TaCoGe (F-43m)
functional: TASK
calculated offset of the lowest direct gap above the band gap from the TASK meta-GGA: 0.66 eV

CaTaAsO₆ (Pna2₁)
functional: TASK
calculated offset of the lowest direct gap above the band gap from the TASK meta-GGA: 0.12 eV

Ba₃PtO₄ (barium platinum oxide) (I4/mmm)
functional: TASK
calculated offset of the lowest direct gap above the band gap from the TASK meta-GGA: 0.04 eV

KBaScMoO6 (P4/nmm)
functional: TASK
calculated offset of the lowest direct gap above the band gap from the TASK meta-GGA: 0.00 eV

Zr2TeO6 (P21/c)
functional: TASK
calculated offset of the lowest direct gap above the band gap from the TASK meta-GGA: 0.16 eV

CaBe₂Al₂N₄ (calcium beryllium aluminum nitride) (P4/m)
functional: TASK
calculated offset of the lowest direct gap above the band gap from the TASK meta-GGA: 0.24 eV

AlNbO₃ (aluminum niobium oxide) (P6̄m2)
functional: TASK
calculated offset of the lowest direct gap above the band gap from the TASK meta-GGA: 0.28 eV

Ti₂Pt₂AlSb (titanium platinum aluminum antimonide) (P4̄m2)
functional: TASK
calculated offset of the lowest direct gap above the band gap from the TASK meta-GGA: 0.07 eV